{"formula": "amorphous InGaZnO4", "case": "In atom (bonded to 6 O at 2.08 to 2.40 Å), defect-free, quenched sample 6", "xc": "HSE06 on r2SCAN geometries", "remark": "such values missed their lab check, which had only other elements; a learned potential made the glass; the sign means little, as η is near 1", "indium-115 quadrupolar coupling C_Q [MHz]": 177}